DFT results

According to r²SCAN+U, Li2FeO3 (lithium iron oxide) in C2/c has a net spin moment of 0.0 μB/atom.

According to r²SCAN+U, Na3BaCrW2ReO12 in P2/c has a largest local moment of 2.37 μ_B, a saturation magnetization of 0.00 T and an energy of the lowest non-ferromagnetic order relative to the ferromagnetic state of -107.6 meV per magnetic atom.

According to r²SCAN+U, BaNi2Cl6 (barium nickel chloride) in P-1 has a cell volume per atom of 26 A^3/atom.

In experiments on CuGaS2 (I-42d), the bulk modulus is 94 GPa (chalcopyrite). According to r2SCAN, chalcopyrite CuGaS2 in I-42d has a bulk modulus K of 86 GPa.